{"compound": "the gas-phase dissociative ionization e⁻ + ZrF4(PH3) → ZrF4 + PH3⁺ + 2 e⁻", "method": "PBE0-D3(BJ)//ωB97X-D3(BJ)", "remark": "not checked against measurements", "thermochemical threshold at 0 K [eV]": 10.10}
{"compound": "a-InGaO (In:Ga = 1:1)", "system": "O atom (bonded to 2 In and 1 Ga at 1.86 to 2.18 Å), quenched sample no. 3, free of defects", "method": "r²SCAN with semicore states", "remark": "such values missed their lab check; a learned potential made the glass", "C_Q(¹⁷O) [MHz]": 6.01}
{"compound": "amorphous multicomponent oxide with In, Ga and Zn cations in a mole ratio of 5:1:6", "system": "O atom (bonded to 2 In and 1 Zn at 1.94 to 2.03 Å), quenched sample no. 4, free of defects", "method": "HSE06 on r²SCAN geometries", "remark": "such values missed their lab check; a learned potential made the glass", "C_Q(¹⁷O) [MHz]": 5.45}
{"compound": "two-atom system of uncharged Sr and Pb in free space", "system": "lowest state found, impact parameter b = 0, vs. E_cm", "method": "scalar-relativistic r²SCAN", "remark": "not checked against measurements; lacks spin-orbit coupling, which matters here", "classical turning point at 1 eV [Å]": 2.393, "classical turning point at 3 eV [Å]": 2.202, "classical turning point at 10 eV [Å]": 1.897, "classical turning point at 30 eV [Å]": 1.591, "classical turning point at 100 eV [Å]": 1.261}
{"compound": "two-atom system of uncharged Sn and Te in free space", "system": "different orbitals for different spins, lowest state found", "method": "scalar-relativistic r²SCAN", "expectation value of the total spin-squared operator S² at r = 0.35 Å": 0.00, "expectation value of the total spin-squared operator S² at r = 0.4 Å": 0.00, "expectation value of the total spin-squared operator S² at r = 0.45 Å": 0.00, "expectation value of the total spin-squared operator S² at r = 0.5 Å": 0.00, "expectation value of the total spin-squared operator S² at r = 0.6 Å": 2.86, "expectation value of the total spin-squared operator S² at r = 0.7 Å": 6.01}
{"compound": "loss of OH from WO(OH)₂ to give WO(OH) in the gas phase", "method": "PBE0-D3(BJ)//ωB97X-D3(BJ)", "remark": "not checked against measurements", "energy required to break the bond at T = 0 K [eV]": 5.08}
{"compound": "Si(001)-(2×1):Cl", "system": "reaction Si2H6(g) + Cl* → SiH3* + SiH3Cl(g) (exchange with a surface group; the two bonds swap partners) at a surface Si atom, surface supercell of 2.36 nm²", "method": "ωB97M-V//r²SCAN+rVV10", "remark": "not checked against measurements", "adsorption energy before reaction, E(adsorbed) − E(separated) [eV]": -0.25, "reaction energy from separated reactants to separated products [eV]": -0.37, "energy change from separated reactants to products still adsorbed on the surface [eV]": -0.42}
{"compound": "LiTaO3", "space_group": "R3c", "system": "LiNbO3-type structure, in tension along [0001], other stresses relaxed", "method": "RPBE", "remark": "not checked against measurements; in r2SCAN an instability sets in before the peak", "engineering strain at the peak of the tensile stress–strain curve [%]": 17.5}
{"compound": "cleavage of the Si–O bond in Si(CH₃)₃-OH, a molecular model of low-k organosilicate glass, by aqueous H₃PO₄", "system": "explicit solvation by 3 extra waters, 1 molar etchant, direct channel, not via an adduct", "method": "ωB97M-V/C-PCM//B3LYP-D4", "remark": "this method missed its lab check; a structure keeps a stray imaginary mode", "Gibbs free energy barrier at 25 °C (largest rise from the reactants or any preceding minimum) [kJ mol⁻¹]": 99.9, "log10 of the pseudo-first-order Eyring rate constant per bond in s⁻¹ at 25 °C and 1 mol/L etchant": -4.7}
{"compound": "OsSi", "space_group": "Pm-3m", "system": "interstitial Cl", "method": "r²SCAN + defect scattering theory", "remark": "not checked against measurements; may not be converged with the cell's size; spin-orbit coupling would change it", "dilute-limit defect resistivity per at.% [μΩ cm per at.%]": 18.8}
{"compound": "aqueous cleavage of the Ge-Si bond of GeH-Si at a corner of a ten-atom cage cut from silicon and capped with H, as on a (111) face, with Si elsewhere (a cluster model of SiGe) by water", "system": "3 additional explicit water molecules, pure water, direct pathway without an adduct, not the lowest path found", "method": "PBE0-D3(BJ)/SMD//B3LYP-D4", "remark": "this method missed its lab check; ωB97M-V's barriers for Ge and SiGe are far above those from measured etch rates", "Gibbs free energy barrier at 25 °C (largest rise from the reactants or any preceding minimum) [kJ mol⁻¹]": 193.7}
{"compound": "HfF₄(100) + 1 HfF₄ unit", "system": "reaction Hf* + 4 F* → HfF4(g) at the added Hf atom (originally bonded to 6 F), cell area 1.52 nm²", "method": "RPBE//r²SCAN+rVV10", "remark": "not checked against measurements", "desorption energy (E_des) of the etch product [eV]": -0.12}